Calculated properties

[r²SCAN] Ti2ZnGa (P4/mmm, #123), +3.6% biaxial strain in (001), no Poisson relaxation (remark: doubtful): ⟨vF⟩ = 2.522 10⁵ m/s
[HSE06+D3(BJ)] C6H8Ga2O4 (P-1, #2) (remark: doubtful: it includes the strain energy of another functional's geometry): formation energy = -0.59 eV atom⁻¹
[WC] Hg2GeSiP4 (I-4): calculated VBM–CBM gap = 0.56 eV
[PBEsol] NaHg2LaP2 (P-3m1, #164): formation energy = -0.44 eV atom⁻¹
[r²SCAN] Li4MnTe4 (I-42m, #121): calculated density = 3.842 g cm⁻³, mean distance to the closest neighbouring atom = 2.680 Å, a-axis lattice constant = 6.751 Å, c = 11.25 Å, average first-shell bond length around the Li site = 2.861 Å
[r²SCAN] La3AsS3 (P2_1/m, #11), +1.6% [001] uniaxial strain: strain-induced change in total energy = 1.694 meV/atom, stress along the uniaxial loading direction (positive for tension) = 1.155 GPa
[HSE06] CoOF (P41212), spins up-up-down-down: total magnetic moment per atom = 0.00 μB per atom
[PBEsol] Ag2SiO3 (P212121), -0.75% biaxial strain in the (001) plane: mh* (harmonic average over directions) = 1.705 m_e, strain-induced change in total energy = 0.372 meV/atom, ⟨σ∥⟩ (tension positive) = -0.502 GPa